First-principles data

At the r2SCAN on r2SCAN+rVV10 geometries level, the reaction W-O + H2O → W-OH + H-O of one molecule with one W-O bond in vitreous WO3 (mean over 3 typical bonds) (remark: barely checked against measurements; a learned potential made the glass; its cells are open ones, with large voids; probably about 0.2 eV too low, to judge by coupled cluster on molecules; the search is unsure in glasses with a metal; at some sites the attacked bond doesn't fully break; at some sites a higher saddle may lie on the way) shows a reaction barrier measured from the free molecule and the empty glass of 0.57 eV.
At the r2SCAN+rVV10 level, an O atom (bonded to C and Si, and to Cu of the surface) of intact adsorbed SiPh(OMe)3 on clean Cu(111) (coverage 0.67 per nm²) shows a d(O–C) of 1.44 Å, a d(O–Si) of 1.63 Å, an O–Cu bond length to the surface of 2.33 Å and a z − z(top heavy atom of the adsorbate-free surface) of 2.4 Å.
At the RPBE on r2SCAN geometries level, Cr diffusing by the vacancy mechanism in Ni2Si (nickel silicide) in Pnma, orthorhombic (on Ni's site, paired with a vacancy of Ni, axes b < a < c) shows a magnetic moment of Cr at the transition state of 1.92 μB.
According to RPBE//r2SCAN+rVV10, the reaction O-H* + Y(MeCp)3 → O-Y(MeCp)2* + MeCpH (first ligand exchange) on hydroxylated α-Al2O3(0001) with 15.3 bridging OH per nm² (1.37 nm² cell) (remark: r2SCAN+rVV10 missed its lab check on barriers) has a reaction barrier with respect to the adsorbed initial state of 1.01 eV, a ΔE‡ relative to separated reactants of 2.54 eV, a reverse barrier height measured from the adsorbed product state of 1.31 eV and an overall energy barrier including desorption (largest rise from any state to a subsequent one) of 2.54 eV.
At the RPBE//rev-vdW-DF2 level, the reaction SiH4* → SiH3* + H* on Si-terminated PtSi(011) (axes b < a < c) precovered with 3.8 CH2CHCH2 per nm² (1.58 nm² cell) (remark: the barrier may be too low, as DFT didn't follow the whole path; it binds differently on the clean surface) shows a ΔE_TS relative to the clean surface (gas-phase reference for both) of 0.63 eV.
According to RPBE on rescaled r2SCAN geometries, a freestanding 1.03-nm-diameter nanowire oriented along the [10-10] direction of Pt-Al compound Pt2Al3 in P-3m1, trigonal (38 atoms per repeat, as Al22Pt16, 300 K, current along the wire) (remark: not checked against measurements) has a ballistic Landauer conductance at μ − E_F = -0.2 eV of 4.09 G₀, a ballistic Landauer conductance at μ − E_F = -0.1 eV of 4.77 G₀, a ballistic Landauer conductance at μ − E_F = +0.1 eV of 4.35 G₀ and a ballistic Landauer conductance at μ − E_F = +0.2 eV of 4.19 G₀.
At the G0W0@ωB97X-D3(BJ)//ωB97X-D3(BJ) level, gaseous La(NEtMe)2(OH) (name: bis(ethylmethylamido)(hydroxo)lanthanum) (remark: not checked against measurements) shows an ionization energy of occupied level 19, counted from the highest, degenerate levels grouped of 26.6 eV, an ionization energy of occupied level 20, counted from the highest, degenerate levels grouped of 26.9 eV and an ionization energy of occupied level 21, counted from the highest, degenerate levels grouped of 28.9 eV.
According to HSE06, a Si dangling bond (backed by two Si and one Ge) with B in place of the Si near the interface of SiO2 on Si0.5Ge0.5(001) strained to Si (0.8 Å into the Si0.5Ge0.5 from interface 2) (remark: one site in one model) has a total spin magnetic moment (q = 0) of 0.00 μB, a d_min of the B atom (bond to Si, q = 0) of 2.040 Å and a q_IAO(B), charge state 0 of -0.38 e.
According to r²SCAN, an O atom (bonded to 1 Ga and 2 Zn; to 2 Ga and 2 Zn without the defect; 2.98 Å from the defect) at an O vacancy holding two H (charge +2; as one H on metal and a hydroxyl; the missing O was bonded to 2 Ga and 1 Zn; nearest metals Ga at 1.9 Å, Ga at 1.9 Å, Ga at 3.5 Å, Zn at 3.8 Å and Ga at 3.8 Å) in amorphous Ga-Zn oxide (Ga:Zn = 1:1) (remark: not checked against measurements; a learned potential made the glass; includes a lasting rearrangement of the glass; without the cell's charged background, about 0.2 eV higher per unit of positive charge; with the core hole its sign may differ) has an initial-state contribution to the O 1s binding energy shift from the average over O atoms in the defect-free film of 0.44 eV and an initial-state contribution to the O 1s binding energy shift, referenced to the same atom with no defect present of -0.11 eV.
According to HSE06, a Si atom (bonded to 1 O at 1.64 Å, 1 P at 2.33 Å and 2 Si at 2.33 to 2.35 Å; bonded to the added P; 0.7 Å into the Si0.75Ge0.25 from the Si0.75Ge0.25/SiO2 interface at the channel's lower face) at a Si dangling bond (backed by two Ge and one Si) with P in place of the Si (charge 0; 0.5 Å into the Si0.75Ge0.25 from the Si0.75Ge0.25/SiO2 interface at the channel's lower face) in a stack of HfO2/SiO2/strained-Si0.75Ge0.25(001) stack (Si in-plane lattice parameter) (remark: one small model of the interface; the alloy is an ordered stand-in) has a net charge on Si from ground-state IAO population analysis of 0.66 e.
At the optB88-vdW//rev-vdW-DF2 level, the reaction Al(C2H5)3* → Al(C2H5)2* + C2H5* on Al-terminated RuAl(100) precovered with 1.9 dmbd per nm² (1.61 nm² cell, dmbd: 2,3-dimethylbutadiene) (remark: the same calculation in rev-vdW-DF2 missed its lab check on clean surfaces' barriers; the layer rearranges into a higher form than its reference, and a lower one may exist; the clean surface's cell may differ in width) shows a ΔE_TS relative to the clean surface (gas-phase reference for both) of 1.37 eV.
At the r2SCAN ΔSCF on r2SCAN+rVV10 geometries level, a surface F atom (bonded to Hf; 0.4 Å below the adsorbate-free surface's top heavy atom) beside intact adsorbed AlMe2Cl on monoclinic HfO2 (-111) surface after fluorination (18.3 × 10¹⁴ F atoms/cm²) (coverage 0.76 per nm²) (remark: its lab check passed, but had no case like this; the surface is metastable, as it has a lower form; a bond of the surface opens) shows a F 1s core-level binding energy (CLBE, from the surface's pre-adsorption vacuum level, aligned to one measured peak) of 691.12 eV.
According to HSE06-D3(BJ)//r2SCAN+rVV10, the reaction Ca* + 2 HCl(g) + 2 NH3(g) → Ca vacancy holding 2 H + CaCl2(NH3)2(g) at a top Ca atom (originally bonded to 5 O) on CaO(100) at zero adsorbate coverage (1.37 nm² cell) (remark: not checked against measurements) has an energy change of the overall reaction per etched atom of -1.74 eV.
At the r2SCAN+rVV10 level, the band of the wag of NH2 bonded to Hf and Si (mixed with the rock of NH2 bonded to Si; the 3rd highest in wavenumber of 4 such; one mode per cell) at the reacting site after the step N-H* + HfBr4 → N-HfBr3* + HBr on (0001) surface of β-Si3N4 bearing 6.0 NH2 and 6.0 NH per square nanometer (1.5 nm² cell) (remark: not checked against measurements; the product may have lower forms) shows an IR intensity per cell with the field normal to the surface of 32 km/mol.
According to r²SCAN, an O atom (bonded to 1 Ga and 2 Zn; 3.94 Å from the defect) at interstitial H (charge -1; as a hydroxyl; nearest metals Ga at 2.3 Å, Zn at 2.6 Å, Zn at 2.7 Å, Ga at 2.7 Å and Ga at 3.4 Å) in amorphous gallium-zinc oxide (1:5 Ga:Zn) (remark: not checked against measurements; a learned potential made the glass; metals trap two of the electrons, and in HSE06 such forms are almost never as stable as charge +1; without the cell's charged background, about 0.2 eV higher per unit of positive charge; with the core hole its sign may differ) has an initial-state contribution to the O 1s binding energy shift from the average over O atoms in the defect-free film of -0.53 eV and an initial-state contribution to the O 1s binding energy shift, referenced to the same atom with no defect present of -0.15 eV.
According to r2SCAN+rVV10 with HSE06 band edges, the point defect C_Mg in Mg3CdTe4 (magnesium cadmium telluride) in P-43m, cubic (an ordered alloy) (remark: spin-orbit coupling matters here, and is left out; a charge may not be stable; an unsure finite-size correction; the host's gap may be too narrow) has a (2-/3-) CTL above the VBM of 2.73 eV and a (2-/3-) CTL below the CBM of 0.03 eV.
At the r2SCAN+rVV10 level, the band of the C-C stretch of CH3 bonded to C (mixed with the N-C stretch of CH2 bonded to C and N; the lower in wavenumber of 2 such; one mode per cell) at the reacting site after the step O-H* + Hf(NEtMe)4 → O-Hf(NEtMe)3* + HNEtMe on Si(100)-(2×1) with 0.5 ML OH and 0.5 ML H (one of each on every dimer, OH all on one side of the row) (1.2 nm² cell) (remark: the product may have lower forms) shows an average length of the stretching bonds of 1.525 Å, a Cartesian IFC between the bonded atoms in the bond direction of 17.5 eV/Å² and a weight of the assigned motion in the band of 31 %.
According to HISS, interstitial C in monoclinic ZrO2 in P21/c (net spin 0 μB at charge +2 and 1 μB at charge +1) (remark: one charge is never the lowest (negative U); such values missed their lab check) has a vertical transition energy for radiative electron capture, initial charge state +2 of 0.47 eV and an optical ionization energy (vertical) for electron detrapping from charge +1 of 3.62 eV.
At the HSE06 level, the In_Ge-Al_Ge complex in Ge-I (net spin 0 μB at charge 0 and 1 μB at charge -1) (remark: the pair isn't bound at some charges; the carrier changes its orbital on the way; from an extrapolated curve; such barriers missed their lab check, and real ones can be far lower) shows a ΔE_b for electron capture, q = 0 (classical, from potential energy curves along the configuration coordinate) of 0.27 eV and a classical hole trapping barrier from configuration-coordinate potential energy curves, defect charge -1 before capture of 0.00 eV.
At the r²SCAN level, a vanadium atom occupying a Si lattice site complexed with a Sc atom occupying a Si lattice site in 4H-SiC (on the quasi-cubic site of Si and the quasi-cubic site of Si, net spin 1 μB at charge -1 and 2 μB at charge -2) (remark: the pair isn't bound at some charges; such energies were too low in their lab check) shows an optical ionization energy (vertical) for electron detrapping from charge -2 of 0.48 eV and an E_em for hole capture at q = -2 (vertical, if radiative) of 2.13 eV.
According to DD-r2SCAN + one-dimensional multiphonon theory with HSE06 coupling, Sb on La's site in hexagonal La2O3 in P-3m1 (net spin 0 μB at charge +2 and 1 μB at charge +1, in a metastable form at charge +1) (remark: one charge is never the lowest (negative U); one vibration describes it poorly; the host also self-traps holes; depends on where the coupling is taken; such values missed their lab check badly, and real capture can be far faster) has a direct nonradiative multiphonon hole capture cross section at T = 300 K, initial charge state +1 of 3.2e-22 cm².
At the HISS level, Al_Ga + F near the interface of amorphous HfO2 on amorphous InGaZnO4 (2.9 Å into the amorphous InGaZnO4 from interface 1) (remark: one site in one model; shallow levels aren't counted; its depth differs with its charge) shows a stable charge state at the a-InGaZnO4 VBM of 1 e and a stable defect charge for the Fermi level at the bottom of the conduction band of amorphous InGaZnO4 of -1 e.
At the binary-encounter-Bethe (BEB) theory on G0W0 levels//ωB97X-D3(BJ) level, gaseous Mo(NtBu)Cl (name: (tert-butylimido)chloromolybdenum) (remark: not checked against measurements) shows a total electron-impact ionization cross section at the peak of 22.9 Å² and an energy of the electron-impact ionisation cross-section maximum of 71 eV.
At the r2SCAN+rVV10 level, the band of the O-H stretch of weakly hydrogen-bonded OH bonded to Si (the higher in wavenumber of 2 such; 2 modes per cell) at the reacting site before the step O-HfCl3* + glycol → O-HfCl2(OCH2CH2OH)* + HCl (earlier: HfCl4 binds at O-H and loses Cl as HCl) on α-cristobalite SiO2(101) with 4.9 single silanols per nm² (1.6 nm² cell) (remark: not checked against measurements) shows an IR intensity per cell with the field normal to the surface of 82 km/mol.
According to DLPNO-CCSD(T)/CBS//B3LYP-D4 plus ωB97M-V/SMD solvation, the aqueous oxidation of the Si-B bond of SiH2(OH)-BH3⁻ (a cluster model of boron-doped silicon) by ClO⁻ (3 further explicit waters, etchant at 1 mol/L, one-step oxidation) (remark: this method missed its lab check; continuum solvation is poor at so high a charge) has a Gibbs free energy of the reactant complex relative to the separated reactants at 25 °C of 32.4 kJ/mol, a Gibbs energy of the transition state relative to the separated reactants (Si-O forms, B-O forms, Si-B breaks and O-Cl breaks, 25 °C) of 80.9 kJ/mol and a relative free energy of the product complex (PC) at 25 °C, with the sum of the isolated reactants set to zero of -446.6 kJ/mol.
According to rev-vdW-DF2, an ordered monolayer of the alkyne C6H10 (C-H* + R-C≡CH → C-CH=CHR*, R = butyl) on diamond(111) with each outermost C atom bearing one H (3.65 molecules per nm², 1 per cell) (remark: this kind of calculation missed its lab check) has a height of the monolayer's topmost atom above that of the uncoated surface, excluding hydrogen atoms of 6.1 Å.
At the r²SCAN level, an extra O atom in amorphous Ru80P20 (mean over cells, without zero-point energy) (remark: not checked against measurements; a most stable site has a host atom moved to another place, and a lower one may have been missed; a learned potential made the glass) shows an E_sol (most stable site, per atom, vs. triplet O2 gas) of -0.71 eV.
At the LAK on r2SCAN geometries level, an O atom (bonded to 3 In and 1 Ga; 3.32 Å from the defect) at an O vacancy (charge 0; the missing O was bonded to 3 In; nearest metals In at 1.5 Å, In at 2.3 Å, In at 2.8 Å, In at 3.8 Å and In at 3.9 Å) in amorphous In-Ga-Zn oxide (In:Ga:Zn = 4:1:1) (remark: such values missed their lab check; a learned potential made the glass; includes a lasting rearrangement of the glass) shows a nuclear quadrupole coupling constant C_Q of ¹⁷O of -2.91 MHz.
According to optB86b-vdW on r2SCAN geometries, La solute in Ni-Al compound Ni2Al3 in P-3m1, trigonal (rich limits set by the pure elements or spontaneous vacancies, ignoring other compounds) (remark: the same calculation in r2SCAN missed its lab check; this route is in doubt) has an activation energy for Ni-vacancy-mediated diffusion at equilibrium under Ni-rich conditions, referenced to the most stable site of 5.38 eV, an activation energy for Al-vacancy-mediated diffusion at equilibrium under Ni-rich conditions, referenced to the most stable site of 1.67 eV, an activation energy for Ni-vacancy-mediated diffusion at equilibrium under Al-rich conditions, referenced to the most stable site of 2.29 eV and an activation energy for Al-vacancy-mediated diffusion at equilibrium under Al-rich conditions, referenced to the most stable site of 3.72 eV.
According to ωB97M-V//r2SCAN+rVV10, the ligand transfer F* + Ga(NMe2)3 → NMe2* + GaF(NMe2)2, which hands NMe2 to a top Al atom (originally bonded to 4 F and 2 O) on amorphous form of AlOF (1.39 nm² cell) (remark: not checked against measurements; one site of one small amorphous model; the starting site has a lower form) has an adsorption energy E_ads prior to reaction, with negative values for exothermic adsorption of -3.53 eV, a ΔE_r from isolated reactants to desorbed products of -0.04 eV, a reaction energy with products still adsorbed, relative to the separated reactants of -2.15 eV and a desorption energy (E_des) of the gas-phase product of 2.11 eV.
At the DD-PBE0 on HSE06 geometries level, Si on P's site in zinc-blende InP in F-43m (charge 0, spin 1/2, about Cs symmetry, nucleus: P with 4 In at 2.55 to 2.57 Å, 4.16 Å from the atom with the most spin) (remark: sensitive to the k-mesh) shows an integrated spin magnetization in the atom's Voronoi volume of 0.026 electrons.
At the PW6B95-D3(BJ)//ωB97X-D3(BJ) level, the reactant complex of the gas-phase abstraction Ru(C6H6)(chd) + Br → Ru(cyclo[CH2CHCHCHCHCH])(C6H6) + HBr (doublet; chd: 1,3-cyclohexadiene) (remark: not checked against measurements) shows a ΔH_298 with respect to the isolated reactants of -121.6 kJ/mol.